Simulation summary

* Ba3Bi3Mg2 (P-4m2): SCAN (remark: doubtful: the average over energy may be far from the value at the Fermi level itself, and can even change the other way) density of states within about 0.2 eV of the Fermi level 0.364 states/eV per atom
* Ge2Si2Ti3W (Pmm2): GGA-PBEsol density of states within about 0.2 eV of the Fermi level 0.499 states/eV per atom
* Al4Co2MoTa (Pmm2): GGA-PBE (remark: not the ground state) density of states within about 0.2 eV of the Fermi level 0.878 states/eV per atom, spin polarisation near the Fermi level -18.07 %, largest spin moment on one atom 1.098 μB
* CoNiRuSi6 (Imm2): DFT-LDA density of states within about 0.2 eV of the Fermi level 0.339 states/eV per atom